Calculated properties

formula & symmetry & system & functional & remark & result \\
\hline
ScPdCuSn & F-43m & (110) surface, 6.8 Å film & HSEsol & - & work function φ 4.25 eV \\
AgAu2VSe4 & P-42m & - & SCAN+rVV10 & doubtful: the cell and its end members may not have kept one structure & formation energy referenced to the P-43m phases of Au$_3$VSe$_4$ and Ag$_3$VSe$_4$ -0.585 meV per atom \\
ZrMnZn$_4$ & No. 216 & - & r2SCAN & - & atomic volume 15.1 Å³/atom \\
LiSrBO$_3$ & No. 14 & Si substituting for B ($\mathrm{Si_{B}}$), sublattice concentration 1/4 & r2SCAN & - & M$_{tot}$ per cell 1 μB; largest local spin magnetic moment μ$_{spin}$ 0.087 μB \\
BaCuAs & I41md & Sb substituting for As, 1 in 10 & PET-OMAD-S (machine-learned potential) & - & substitution energy E$_{sub}$ 0.30 eV \\
BaSnPbTe3 & C2/m & - & PBEsol & - & CBM effective mass 0.17 m_e \\
ordered In$_{0.4}$Ga$_{0.6}$P & No. 5 & neutral interstitial P ($\mathrm{P_{i}}$), supercell size: 30 atoms & PBEsol & - & M$_{tot}$ per cell 0.998 μB; largest local spin magnetic moment μ$_{spin}$ 0.193 μB \\
FrSnBr3 & Pm-3m & neutral Br vacancy, 35-atom cell & HSE06 & - & calculated largest eigenvalue gap in the neighborhood of the Fermi level 1.165 eV; calculated electronic gap between occupied and empty levels 0.000 eV \\